Simulation summary

Calculations on a free-standing 2D crystal of alpha-magnesium dichloride (N = 4 layers) with HSE06@PBE yield a calculated direct band gap of 7.085 eV. When bulk MgCl2 (R-3m) is measured, the band gap is 9.2 eV. With LDA, we obtain for N_{O} in rhombohedral perovskite LAO (with 16.7% nitrogen) a unit-cell edge length a of 5.346 Å, a unit-cell parameter c of 13.04 Å, a ⟨d⟩ from the doped site to its 2 NNs of 1.919 Å and a change in cell volume per atom of 1.503 %. With PBEsol, we obtain for Ge substituting for Si (site 2 of 5) in SnSi5C6 [P3m1] (1 in 20) a unit-cell edge length a of 3.166 Å, a unit-cell parameter c of 15.61 Å, a ⟨d⟩ from the doped site to its 4 NNs of 1.975 Å and a change in cell volume per atom of 0.568 %. Calculations on GeSi4C [P3m1] with r2SCAN yield a unit-cell edge length a of 3.629 Å and a unit-cell parameter c of 9.008 Å. Calculations on a (11-20) film of AlN (about 8 Å thick) with PBE0@PBE yield an E_vac − E_CBM of 2.30 eV. With PBEsol, we obtain for ordered AlP0.6As0.4 [R3m, no. 160] an atomic volume of 21.4 Å³ per atom. Calculations on PbGe(1 1 0) [F-43m, no. 216] (11.4-Å-thick slab) with PBE (remark: doubtful) yield a density of states within about 0.2 eV of the Fermi energy of 0.268 states/eV per atom. Calculations on the (10-10) surface of breithauptite (NiSb) [P63/mmc] (6.8 Å film) with PET-MAD-S 1.6 (machine-learned potential) yield an E_surf of 0.92 J/m². Calculations on BaSrSi12 [Amm2] with PW91 yield a calculated energy gap of 0.00 eV. With r2SCAN, we obtain for 2H-aluminium phosphide(10-10) (6.7-Å-thick slab) (remark: doubtful: it includes the strain energy of another functional's geometry) an E_surf of 0.90 J/m². With HSE06, we obtain for Sc2GaN3(0 0 1) [I4/mmm, no. 139] (19.7-Å-thick slab) an E_vac − E_CBM of 2.73 eV. Calculations on mercuric sulfate(1 0 0) [Pmn2_1, no. 31] (16.4-Å-thick slab) with LDA yield an E_vac − E_CBM of 6.37 eV.